Calculated properties

Crystal  Symmetry  Case  Method  Remark  Result
C14 TaCo2  P63/mmc  manganese incorporated on the cobalt sublattice (Mn_Co) (site 1 of 2), 1/24 substitution  r²SCAN+rVV10  -  DOS near E_F (about ±0.4 eV) 1.224 states/eV per atom; electron spin polarization in an energy window around E_F -15.01 %; total magnetic moment per cell 37.28 μ_B; largest atomic spin magnetic moment 2.807 μ_B
ZrPt2S2Te4  P3m1  neutral zirconium-on-platinum antisite defect (Zr_Pt) (next to 6 Te), 36-atom supercell, referenced to the pure elements  vdW-DF2  doubtful: it includes the strain energy of another functional's geometry  formation energy -1.59 eV
AuAg2In  I-4m2  cadmium incorporated on the indium sublattice (Cd_In), 1/8 substitution  DFT-r2SCAN  doubtful: the k-mesh, or the interpolation on it, may be too coarse  lattice parameter a 4.199 Å; c 8.300 Å
(100) YCoGe2 surface  Cmcm  film thickness 6.1 Å  DFT-HSE06  -  DOS near E_F (about ±0.2 eV) 0.515 states/eV per atom
La5In2As  I4/mcm  germanium incorporated on the arsenic sublattice (Ge_As), 1/4 substitution  DFT-PBEsol  -  DOS near E_F (about ±0.4 eV) 0.966 states/eV per atom
MoSiC2  R3m  neutral carbon-site vacancy (V_C) (next to 3 Mo and 1 Si), 32-atom supercell, referenced to the pure elements  PET-MAD-S 1.6 (machine-learned potential)  -  formation energy 0.81 eV
HgGa2Se3Te  P1  neutral tellurium-site vacancy (V_Te), 35-atom simulation cell  DFT-HSE06  -  calculated max. energy gap near E_F 1.893 eV; calculated E_gap (HOMO-LUMO) 1.893 eV
YInSe2  R3m  (11-20) surface, 4.0 Å film  DFT-HSE06  -  ionization energy 5.73 eV
TiSn2S6  -  vanadium incorporated on the tin sublattice in a sheet, dopant: V, 25%  PBEsol+DMFT  -  long-time d-shell moment in the paramagnet (maximum over sites) 1.117 μ_B; maximum short-time (τ = 0) d-shell moment 1.953 μ_B
ordered TiPtS1.5Se2.5  Pm  -  r²SCAN+SOC  -  DOS near E_F (about ±0.4 eV) 0.213 states/eV per atom
NbAu2  P6/mmm  (11-20) surface, 6.9 Å film  HISS  -  DOS near E_F (about ±0.2 eV) 0.608 states/eV per atom
BiAsSe3  R3m  sheet, 1-layer  r²SCAN+rVV10  -  calculated VBM–CBM gap 1.01 eV